{"formula": "InGaPSb", "sg": "P2221", "xc": "PW91", "theoretical E_gap [eV]": 0.00}
{"formula": "MoSeTe", "sg": "No. 186", "xc": "HSE06@PBE", "theoretical E_gap [eV]": 1.05}
{"formula": "NiZr2", "sg": "No. 140", "xc": "TPSS", "density of states N(E) averaged over approximately EF ± 0.2 eV [states/eV per atom]": 1.000}
{"formula": "VP2O7", "sg": "No. 14", "case": "-2.4% biaxial strain parallel to (001), zero out-of-plane strain", "xc": "PBEsol", "remark": "doubtful", "density of states N(E) averaged over approximately EF ± 0.4 eV [states/eV per atom]": 0.316, "spin polarization near EF [%]": 99.65}